At the r²SCAN level, an In atom (bonded to 6 O; 3.97 Å from the defect) at an O vacancy (charge 0; the missing O was bonded to 1 In, 1 Ga and 2 Zn; nearest metals Ga at 1.5 Å, Zn at 1.5 Å, In at 2.2 Å, Zn at 2.5 Å and Zn at 3.6 Å) in melt-quenched amorphous InGaZnO4 (quench rate 3 K/ps) (remark: not checked against measurements; a learned potential made the glass; with the core hole its sign may differ) shows an initial-state In 1s binding-energy shift (relative to its element's mean in the defect-free film) of 0.35 eV and an initial-state In 1s binding-energy shift (relative to the same atom without the defect) of 0.21 eV.